Calculated properties

[DLPNO-CCSD(T)/CBS//B3LYP-D4 plus ωB97M-V/SMD solvation] the aqueous reaction H3PO4 + Si(OH)3(OIn(OH)2(H2O)) → P(O)(OH)2(OIn(OH)2(H2O)) + Si(OH)4, undissociated molecules at 1 mol/L in pure water, no explicit solvent (remark: checked against only a few measurements): Gibbs energy of reaction at 25 °C = -29.9 kJ/mol
[r2SCAN] TiN(111)/Hf0.5Zr0.5O2/TiN(111) heterostructure with an orthorhombic Hf0.5Zr0.5O2 layer, Zr atom (bonded to 4 O at 2.20 to 2.29 Å and 1 N at 2.27 Å; bonded to the added N; 2.4 Å into the orthorhombic Hf0.5Zr0.5O2 from the electrode's outer plane that the polarization points towards) at interstitial N (1.4 Å outside the electrode's outer plane that the polarization points towards) in a stack (remark: one small model of the interface; the stack's own moments are left out): Bader charge of Zr (ground state) = 1.62 e, gain of electrons on the atom with a core hole (in the bands within about 1 eV of the Fermi level) = 0.57
[r2SCAN] amorphous oxide with a metal composition of In:Ga:Zn = 3:2:1, O atom (bonded to 2 In, 1 Ga and 1 Zn; 3.60 Å from the defect) at an O vacancy holding one H (charge -1; as H on metal; the missing O was bonded to 2 In and 2 Ga; nearest metals Ga at 1.6 Å, Ga at 1.7 Å, In at 2.5 Å, In at 2.9 Å and In at 3.5 Å) (remark: not checked against measurements; a learned potential made the glass; metals trap two of the electrons, and in HSE06 such forms are almost never as stable as charge +1; includes a lasting rearrangement of the glass; without the cell's charged background, about 0.2 eV higher per unit of positive charge; with the core hole its sign may differ): initial-state O 1s binding-energy shift (relative to its element's mean in the defect-free film) = 0.67 eV, initial-state O 1s binding-energy shift (relative to the same atom without the defect) = 0.21 eV
[RPBE on rescaled r²SCAN geometries] Ti2AlC (P6_3/mmc, #194), one P atom captured by the C monovacancy, P coordinated by 6 Ti (remark: not checked against measurements): binding energy of interstitial P to the vacancy (positive if they attract, without zero-point energy) = 1.68 eV, binding energy of interstitial P to the vacancy (positive if they attract, with zero-point energy from r2SCAN) = 1.65 eV
[r²SCAN+rVV10//rev-vdW-DF2] Hf(CH2)(CH3)Cp2 adsorbed on Hf/N-terminated HfN(100) (remark: the same calculation in rev-vdW-DF2 missed its lab check): formation energy (against Hf(s), CH4(g) and H2(g)) = 10.73 eV
[LAK ΔSCF on r²SCAN geometries] a-Ga-Zn-O (cation ratio Ga:Zn = 1:2), Zn atom (with a share of the trapped electrons; neighbours O at 1.93, 1.95 and 2.47 Å; nearest metal Zn at 2.51 Å; 1.41 Å from the defect) at an O vacancy (charge 0; the missing O was bonded to 1 Ga and 3 Zn; nearest metals Zn at 1.4 Å, Zn at 1.8 Å, Zn at 1.8 Å, Ga at 3.2 Å and Zn at 3.2 Å) (remark: not checked against measurements; a learned potential made the glass; includes a lasting rearrangement of the glass): core-level Zn 2p binding-energy shift (relative to its element's mean in the defect-free film) = -0.11 eV
[r2SCAN] θ-aluminum(III) oxide, interstitial H atom (H_i), charge -1, Cs symmetry, local vibrational mode: the 3rd highest of 3, a bend or wag of H across its bonds to Al and Al: harmonic wavenumber = 1246 cm-1
[DD-r²SCAN] c-diindium trioxide, Zn dopant on an In site (Zn_In), 6-fold O-coordinated In site, mean distance 2.19 Å, total magnetic moment 1 μB for q = 0 and 0 μB for q = -1, metastable configuration for q = 0 (remark: the same atoms are lower as another defect; such values missed their lab check): relaxation energy (charge 0, from the geometry of charge -1) = 0.73 eV, Huang Rhys factor (charge 0, from the geometry of charge -1) = 22, effective phonon energy (charge 0, along the 0/-1 configuration coordinate) = 26 meV, relaxation energy (charge -1, from the geometry of charge 0) = 1.37 eV, Huang Rhys factor (charge -1, from the geometry of charge 0) = 36, effective phonon energy (charge -1, along the 0/-1 configuration coordinate) = 35 meV
[HSE06] hafnium zirconate (Pc, #7), Mg dopant on a Hf site neighboring a vacant O site (Mg_Hf–Vac_O), polar orthorhombic phase, Hf and Zr in alternate (001) planes, charge +1, spin 1/2, on the O site with 2 Hf and 1 Zr at a mean 2.11 Å, about C1 symmetry, nucleus: O with 2 Zr at 2.03 to 2.29 Å and 1 Hf at 2.11 Å, 2.55 Å from the atom with the most spin (remark: this charge is never the stable one): net p spin on the atom (in its PAW sphere) = 0.084 electrons
[transition-state theory with Eckart tunneling on r²SCAN-D4//ωB97X-D3(BJ)] the gas-phase abstraction Cu(hfac)(cod) + OH → Cu(cyclo[CH2CH2CHCHCH2CHCHCH])(hfac) + H2O, cod: 1,5-cyclooctadiene, hfac: hexafluoroacetylacetonate (remark: not checked against measurements; overstated, as the saddle lies below the reactants): log10 of the rate constant in cm³ molecule⁻¹ s⁻¹ (100 °C, high-pressure limit) = -9.3, log10 of the rate constant in cm³ molecule⁻¹ s⁻¹ (200 °C, high-pressure limit) = -9.2, log10 of the rate constant in cm³ molecule⁻¹ s⁻¹ (300 °C, high-pressure limit) = -9.2, log10 of the rate constant in cm³ molecule⁻¹ s⁻¹ (400 °C, high-pressure limit) = -9.2
[HSE06-D3(BJ)//r²SCAN+rVV10] MgF2(110) surface, ligand transfer F* + BCl3 → Cl* + BFCl2, which hands Cl to a top Mg atom (originally bonded to 5 F; already with 1 Cl in place of as many F), simulation cell with a 1.58 nm² cross-section parallel to the surface (remark: r2SCAN+rVV10 missed its lab check on barriers; a lower path may exist; the product has a lower form): overall barrier (largest rise from any state to a later one, desorption included) = 1.48 eV
[HSE06 ΔSCF on r²SCAN+rVV10 geometries] bare In0.5Ga0.5As(110), P atom (bonded to 3 H, and to Ga of the surface) of intact adsorbed PH3, coverage 0.69 per nm² (remark: its lab check passed, but had no case like this; the alloy is an ordered stand-in): core-level P 2p3/2 binding energy (from the vacuum level of the adsorbate-free surface, calibrated to one measured line) = 136.26 eV
[r2SCAN] zinc-blende ZnS, interstitial Au atom (Au_i), in the lowest-energy configuration along its migration path (remark: not checked against measurements): relaxation volume (charge +1, Fermi level at the valence band top) = 29.5 Å³, relaxation volume (charge +1, Fermi level at the conduction band bottom) = 38.9 Å³
[r²SCAN ΔSCF on r²SCAN+rVV10 geometries] ZrO2(-111) (monoclinic, clean surface), F atom (bonded to C, and to Zr of the surface; F-C 1.49 Å, F-surface Zr 2.51 Å) of intact adsorbed hexafluorobutadiene, at a coverage of 0.75/nm² (remark: not checked against measurements; at best metastable, as a reacted form is lower): core-level F 1s binding-energy shift (relative to F bonded to C in gaseous C4F6, 1.35 Å from its heavy neighbour) = -3.06 eV, initial-state part of the F 1s shift (relative to F bonded to C in gaseous C4F6, 1.35 Å from its heavy neighbour) = -0.92 eV, final-state (screening) part of the F 1s shift (relative to F bonded to C in gaseous C4F6, 1.35 Å from its heavy neighbour) = -2.14 eV
[PBEsol on HSE06 geometries] zircon (ZrSiO4), Y dopant on a Zr site neighboring a vacant O site (Y_Zr–Vac_O), charge 0, spin 1/2, about Cs symmetry, nucleus: Zr with 7 O at 2.08 to 2.25 Å, 3.14 Å from the atom with the most spin (remark: this charge is never the stable one): quadrupole coupling eQVzz/h of ⁹¹Zr = -44.5 MHz, net spin on the atom (in its Voronoi cell) = 0.057 electrons
[HSE06] O vacancy with added N near the amorphous HfO2/amorphous InGaZn4O7 interface, 2.7 Å from interface 1 on the amorphous InGaZn4O7 side (remark: one site in one model; a metastable level; the glass itself may hold the carrier; the defect moves or rebonds away from this site; includes a wider rearrangement of the stack; an unsure charge correction; its depth differs with its charge; this method missed its lab check): transition level above valence band of amorphous InGaZn4O7 (+4/+3) = 2.35 eV